DFT-PBEsol gives the band of the bend of OH bonded to Ga (one mode per cell) at the reacting site after the step Ga-O-H* + HfCl4 → Ga-O-HfCl3* + HCl (earlier: GaMe3 binds at O-H and loses Me as CH4, then H2O replaces the grafted group's Me with OH, releasing CH4 (twice)) on (101) surface of α-cristobalite SiO2 with 4.9 Q³ silanols/nm² (1.6 nm² surface cell) (remark: not checked against measurements; another conformer than in r2SCAN+rVV10; the product may have lower forms) an out-of-plane IR intensity per cell of 29 km/mol.